Simulation summary

Formula  Symmetry  Case  Method  Remark  Result
Hf3PbSe8  Cmmm, orthorhombic  -  r²SCAN  -  density of states N(E) averaged over approximately E_F ± 0.4 eV 0.392 states/eV per atom
In2PAs  P-4m2, tetragonal  +2.4% biaxial strain in the (001) plane, other dimensions held  PBE+D3  without LO-TO splitting  highest Γ-point phonon frequency 273 1/cm
In2AlAs2Sb  Imm2  -1.2% uniaxial strain along [001]  DFT-LDA  -  atomic volume 27.3 Å³/atom
Sn2Si6C5Ge3  P3m1, trigonal  +1.5% shear strain between [1-100] and [0001]  vdW-DF-cx  -  calculated E_gap 0.00 eV
CoAl2  P-3m1  -  EAM (force field)  doubtful: it relaxed to a cell whose proportions differ from the given one's by over 8%  bulk modulus 93 GPa
Sn2SbBr  P-6m2, hexagonal  on the lattice of Sn2SbCl  DFT-LDA  doubtful: differences from other cells or methods may come from unequal k-meshes, smearings or other settings  C44 39.27 GPa
AuCa2N  Fm-3m, cubic  -  MACE-MPA-0 (machine-learned potential)  doubtful: the cell is unstable against strain in DFT  C11 119.7 GPa; C12 26.45 GPa; C44 -14.92 GPa
Ti2ZrHfO8  C222, orthorhombic  -  PBE0  -  calculated E_gap 4.45 eV